Calculated properties

Task: estimate the HSE06 result for an O-vacancy complex with 2 N in place of 2 neighboring O, near the interface between amorphous SiO2 and the amorphous InGaZnO4 beneath it (in the amorphous SiO2, 1.6 Å away from interface 1) (remark: one site in one model; a metastable level; a lower electronic state wasn't relaxed; includes a wider rearrangement of the stack; an unsure charge correction; this method missed its lab check).
Answer: Fermi level above the amorphous InGaZnO4 VBM at which charge states +5 and +4 have equal formation energy 0.24 eV